First-principles data

- RbK2B2Ta3O12 [Amm2]: HSEsol calculated band-gap energy 4.05 eV
- rhombohedral bismuth: PBEsol DOS within ~0.2 eV of E$_F$ 0.096 states/eV per atom